Calculated properties

Calculations on a sheet of NbMoS2Se2 with PBEsol (remark: doubtful) yield an E_vac − EF of 5.79 eV.